Calculated properties

| compound | symmetry | system | experimental value | method | remark | result |
|---|---|---|---|---|---|---|
| Ca₂TiMnO₆ | Fm3̄m | - | - | SevenNet-0 (machine-learned potential) | not the ground state | average volume per atom 11.3 Å^3/atom |
| Nb2O5 | I4/mmm | - | Nb2O5 (orthorhombic, Pbam): band gap = 3.5 eV | DFT (PBE) | - | calculated E_g^dir 1.059 eV |
| ordered Si₀.₁Ge₀.₉ | Imm2 | - | - | DFT-LDA | doubtful: the gap is so narrow that the bands may be inverted | direction-averaged hole mass m_h (harmonic mean) 0.039 m₀ |
| Hf₂ZrSiO₈ | I4̄m2 | in the unit cell of Hf₂TiSiO₈ | - | DFT (PBE) | - | direction-averaged hole mass m_h (harmonic mean) 4.059 m₀ |
| cubic perovskite lithium niobate | - | - | LiNbO3 (R3c): optical gap = 3.8 eV (optical absorption) | DFT-LDA | - | calculated band gap 1.66 eV |
| SnSeTe | - | sheet | - | DFT (PBE) | doubtful | workfunction 5.15 eV |
| SnGe₃Si₂N₈ | Pm | +0.5% biaxial strain parallel to (001) | - | PET-OMat-S (machine-learned potential) | - | average volume per atom 12.6 Å^3/atom |
| K₂CdHgCl₆ | P4/mmm | - | - | DFT (PBEsol) | - | wavenumber of the lowest-lying optical phonon at the Brillouin zone centre (negative if imaginary) -43.55 cm⁻¹ |
| platinum ditelluride | - | nanosheet | - | DFT (PBE) | - | ionization potential (IP) 4.80 eV |
| yttrium orthoaluminate | R3 | - | YAlO3 (perovskite, Pnma): formation enthalpy = -1813.4 kJ/mol, or -3.7589 eV/atom (298 K) | DFT (PBEsol) | doubtful: it includes the strain energy of another functional's geometry | ΔH_f -3.31 eV per atom |
| ordered Hf₀.₇₅Ti₀.₂₅O₂ | Cmmm | - | - | r2SCAN meta-GGA | - | average volume per atom 10.3 Å^3/atom |
| α-cadmium orthotellurate | - | -1% biaxial strain parallel to (001) | - | DFT (PBEsol) | - | calculated band gap 0.65 eV |
| SrCaMn2Bi4 | P4mm | +2.4% uniaxial strain along [100] | - | DFT (PBE) | not the ground state | net magnetic moment μ 0.99 Bohr magnetons per atom |
| Pb₃ZrHf₂O₉ | Cmmm | - | - | mBJ | doubtful | direction-averaged hole mass m_h (harmonic mean) 0.629 m₀ |
| NbV₂MoS₆ | R3 | +1% biaxial strain parallel to (0001) | - | MACE-MPA-0 (machine-learned potential) | - | average volume per atom 17.1 Å^3/atom |
| calcite-type cadmium carbonate | - | - | - | MS2 | - | calculated band gap 3.14 eV |